DFT results

reaction Co(NO)* → Co* + NO* on Si-terminated CoSi$_2$(111) | rev-vdW-DF2 (remark: this method puts whole depositions too far uphill) | reaction energy (each species adsorbed separately): 1.08 eV